Q: What does PBEsol ΔSCF on r2SCAN geometries give for a Cu-site vacancy in cuprite Cu2O (charge -1, atom: Cu with 2 O at 1.84 Å, 3.0 Å from the defect) (remark: such values missed their lab check, which had only other elements)?
A: The Cu 2p core-level shift relative to the perfect crystal is -0.51 eV.